Simulation summary

DFT-r2SCAN gives selenium-site gold (4-fold site) in Bi2 O10 Se3 in C2/c (1 out of 6) a mean distance between the dopant and its 4 nearest neighbours of 1.894 Å and a relative change in volume per atom of -1.745 %. DFT-r2SCAN predicts that silicon-site gold in alpha-cristobalite SiO$_2$ (25% Au substitution) has a mean distance between the dopant and its 4 nearest neighbours of 1.948 Å and a relative change in volume per atom of -4.747 %. DFT-r2SCAN gives tin-site aluminum (site 1 of 3) in ordered Sn$_{0.1875}$Ge$_{0.6875}$Si$_{0.125}$ in P3m1 (1 out of 9) (remark: doubtful: the k-mesh, or the interpolation on it, may be too coarse) a mean distance between the dopant and its 4 nearest neighbours of 2.448 Å. DFT-r2SCAN gives W substituting for Cr (site 1 of 2) in Ag2Cr2O7 in P-1 (1 in 8) a mean distance between the dopant and its 4 nearest neighbours of 1.795 Å. DFT-HSE06 predicts that Al substituting for B in CaB2H8 in P42/m (1 in 8) has a mean distance between the dopant and its 4 nearest neighbours of 1.604 Å and a relative change in volume per atom of 7.153 %. DFT-PBEsol gives oxygen-site sulfur (site 3 of 4) in Ge2 O12 Y5 in C2/m (1 out of 24) (remark: doubtful: the cells may differ in a second way, such as a distortion that only some of them made, so their differences needn't come from the stated change) a mean distance between the dopant and its 4 nearest neighbours of 2.387 Å. DFT-r2SCAN predicts that Hg substituting for Tl in Tl3NbS4 in I-43m (16.7% Hg) has a mean distance between the dopant and its 4 nearest neighbours of 2.954 Å and a relative change in volume per atom of -2.924 %. DFT-PBEsol gives sulfur-site bismuth (site 3 of 4) in S4 V1 Zr1 in Pc (1 out of 16) a mean distance between the dopant and its 4 nearest neighbours of 2.760 Å and a relative change in volume per atom of -1.059 %. DFT-r2SCAN predicts that sulfur-site bismuth (site 3 of 3) in enargite-type Cu$_3$SbS$_4$ (1 out of 16) has a mean distance between the dopant and its 4 nearest neighbours of 2.717 Å and a relative change in volume per atom of 3.346 %. DFT-r2SCAN predicts that copper-site mercury in orthorhombic Cu$_2$ZnSiS$_4$ (1 out of 8) (remark: doubtful: the result may have an error that comes from the set-up or the analysis) has a mean distance between the dopant and its 4 nearest neighbours of 2.666 Å. DFT-r2SCAN predicts that nitrogen-site oxygen (next to 1 Ge and 3 Si) in Ge2 N8 Si3 Sn1 in R$\bar{3}$m (1 out of 16) (remark: doubtful: the result may have an error that comes from the set-up or the analysis) has a mean distance between the dopant and its 4 nearest neighbours of 1.987 Å. DFT-PBEsol gives oxygen-site arsenic (next to 4 La) in La2 Nb1 O5 in I4/m (1 out of 20) a mean distance between the dopant and its 4 nearest neighbours of 2.763 Å and a relative change in volume per atom of 3.751 %. DFT-r2SCAN predicts that sulfur-site fluorine (site 1 of 3) in Hf3 S8 Sr2 in C2/m (1 out of 16) (remark: doubtful: the cells may differ in a second way, such as a distortion that only some of them made, so their differences needn't come from the stated change) has a mean distance between the dopant and its 4 nearest neighbours of 2.657 Å. DFT-HSE06 predicts that Sr substituting for Cd in Cu2CdSnTe4 in I-42m (1 in 4) has a mean distance between the dopant and its 4 nearest neighbours of 3.130 Å and a relative change in volume per atom of 2.572 %. DFT-r2SCAN predicts that Bi substituting for Te in CuInTe2 in I-42d (1 in 16) has a mean distance between the dopant and its 4 nearest neighbours of 2.757 Å and a relative change in volume per atom of 0.345 %. DFT-HSE06 gives silver-site copper in Ag2 Ba1 F8 in I422 (1 out of 6) a mean distance between the dopant and its 4 nearest neighbours of 1.749 Å and a relative change in volume per atom of -2.146 %. DFT-PBEsol predicts that Au substituting for Ag in AgBC4N4 in P-43m (1 in 4) has a mean distance between the dopant and its 4 nearest neighbours of 2.400 Å and a relative change in volume per atom of 0.479 %. DFT-r2SCAN gives silver-site mercury in Ag3 Na1 Te4 Ti1 in P$\bar{4}$3m (1 out of 12) a mean distance between the dopant and its 4 nearest neighbours of 2.865 Å and a relative change in volume per atom of 1.143 %. DFT-PBEsol predicts that Nb substituting for Ge (site 2 of 2) in Ge in P43212 (1 in 24) has a mean distance between the dopant and its 4 nearest neighbours of 2.680 Å and a relative change in volume per atom of -3.712 %. DFT-r2SCAN predicts that silver-site bismuth in chalcopyrite AgAlTe$_2$ (1 out of 8) has a mean distance between the dopant and its 4 nearest neighbours of 2.975 Å and a relative change in volume per atom of 2.376 %. DFT-r2SCAN gives Sn substituting for Al (site 2 of 2) in KAlS2 in C2 (1 in 8) a mean distance between the dopant and its 4 nearest neighbours of 2.555 Å and a relative change in volume per atom of -0.970 %. r2SCAN+D3(BJ) gives nitrogen-site silicon in Ag1 H4 N1 S4 W1 in I$\bar{4}$ (1 out of 4) a mean distance between the dopant and its 4 nearest neighbours of 1.473 Å and a relative change in volume per atom of 3.148 %. DFT-HSE06 gives vanadium-site calcium in zircon ScVO$_4$ (1 out of 8) a mean distance between the dopant and its 4 nearest neighbours of 2.230 Å and a relative change in volume per atom of 2.905 %. DFT-r2SCAN predicts that indium-site antimony (4-fold site) in tetragonal InTe in I4/mcm (1 out of 16) has a mean distance between the dopant and its 4 nearest neighbours of 2.972 Å. DFT-r2SCAN predicts that copper-site arsenic in Cu2 La2 O5 in Pbam (1 out of 8) (remark: doubtful: the result may have an error that comes from the set-up or the analysis) has a mean distance between the dopant and its 4 nearest neighbours of 1.887 Å. DFT-PBEsol predicts that As substituting for Cd in cinnabar CdTe in P3121 (1 in 12) has a mean distance between the dopant and its 4 nearest neighbours of 2.819 Å and a relative change in volume per atom of -10.18 %. DFT-r2SCAN gives oxygen-site arsenic (site 2 of 2) in Ag3 Bi1 Cd2 O6 in C2/m (1 out of 18) (remark: doubtful: a label or description may not fit the structure that was computed) a mean distance between the dopant and its 4 nearest neighbours of 2.214 Å. DFT-r2SCAN predicts that antimony-site tin in Al1 In1 P1 Sb1 in Pmc2$_1$ (1 out of 8) (remark: doubtful: the k-mesh, or the interpolation on it, may be too coarse) has a mean distance between the dopant and its 4 nearest neighbours of 2.703 Å.